Simulation summary

According to GGA-PBEsol, hexagonal Sc<sub>2</sub>SnN (P6<sub>3</sub>/mmc, No. 194) has an elastic constant C<sub>33</sub> of 229.4 GPa, an elastic constant C<sub>44</sub> of 76.10 GPa, a Poisson's ratio from the Hill-averaged bulk and shear moduli of 0.220, an isotropic aggregate V<sub>P</sub> of 6.349 km/s, a S-wave velocity of the polycrystalline material of 3.806 km/s and a Debye temperature Θ<sub>D</sub> from the average sound velocity of 492.2 K.
According to HSE, tetragonal ordered Ta<sub>0.5</sub>Nb<sub>0.5</sub>Rh<sub>3</sub> (P4/mmm, No. 123) (-3% isotropic strain within the (001) plane) has an average DOS within approximately ±0.2 eV of the Fermi level of 0.323 states/eV per atom.
According to DFT-LDA, rhombohedral Ga<sub>3</sub>AlBP<sub>5</sub> (R3m, No. 160) has a conduction-band effective mass of 0.25 m0.
According to r2SCAN+rVV10, monoclinic LiFeI<sub>4</sub> (P2/m, No. 10) (FM) has a mean atomic volume of 32.1 A^3/atom.
According to rSCAN, cubic NaBaCoH<sub>6</sub> (F-43m, No. 216) (under +3.38% shear between [110] and [001]) has a calculated minimum direct band gap of 2.468 eV.
According to GGA-PBEsol, Li7Al (P-1) has an average DOS within approximately ±0.2 eV of the Fermi level of 0.394 states/eV per atom.
According to PET-OMat-S (machine-learned potential), trigonal InAl<sub>3</sub>SbAs<sub>3</sub> (P3m1, No. 156) (in the unit cell of GaAl<sub>3</sub>SbAs<sub>3</sub>) has an elastic constant C<sub>44</sub> of 23.74 GPa, a Poisson's ratio from the Hill-averaged bulk and shear moduli of 0.320, an isotropic aggregate V<sub>P</sub> of 4.954 km/s, a S-wave velocity of the polycrystalline material of 2.550 km/s and a Debye temperature Θ<sub>D</sub> from the average sound velocity of 289.8 K.
At the OFR2 level, hexagonal HfTe (P6<sub>3</sub>/mmc, No. 194) (remark: doubtful) shows a ⟨v<sub>F</sub>⟩ of 3.703 10⁵ m/s.
At the PET-OMat-S (machine-learned potential) level, monoclinic MgTi<sub>2</sub>N (C2/m, No. 12) (remark: doubtful) shows a G<sub>H</sub> of 58.19 GPa, a VRH Young's modulus of 145.9 GPa, a Poisson's ratio from the Hill-averaged bulk and shear moduli of 0.254, an isotropic aggregate V<sub>P</sub> of 6.832 km/s, a S-wave velocity of the polycrystalline material of 3.923 km/s and a Debye temperature Θ<sub>D</sub> from the average sound velocity of 529.4 K.
At the r²SCAN level, orthorhombic Cu<sub>3</sub>AsS<sub>2</sub>Se<sub>2</sub> (Fmm2, No. 42) (+1.6% isotropic strain within the (100) plane) shows an average DOS within approximately ±0.2 eV of the Fermi level of 0.203 states/eV per atom, an energy relative to the unstrained structure of 4.096 meV/atom and a mean in-plane normal stress in the tension-positive convention of 2.145 GPa.
At the HSE06+D3 level, triclinic C<sub>6</sub>Al<sub>2</sub>Cl<sub>10</sub>N<sub>2</sub>S<sub>4</sub> (P-1, No. 2) (-2% uniaxial deformation along [001]) shows a calculated minimum direct band gap of 1.491 eV.
At the HSE level, BaTiAs2 (P63/mmc) (on the lattice of BaHfAs2) shows a calculated band-gap energy of 0.00 eV.